AsBrHg$_2$ [P3m1] by PET-OMat-S (machine-learned potential) -> min. optical phonon freq. at Γ (imag. as negative) 10.89 cm⁻¹
silver copper sulfide [Pnma] by AM05 -> E$_f$ -0.05 eV atom⁻¹
FeNi$_5$ [P-3m1], uniaxial strain ε = +1.2% along [0001] by DFT (PBE) -> a 2.489 Å, cell length c 12.40 Å, mass density 8.717 g/cm³, average nearest-neighbor distance 2.489 Å, min. Fe–1NN distance 2.489 Å, longest Fe–X distance (X = first-shell neighbor) 2.524 Å
ordered ZrBr$_{2.5}$Cl$_{1.5}$ [P1], biaxially strained by +2.4% in the (010) plane by GLLB-SC -> calculated band-gap energy 4.81 eV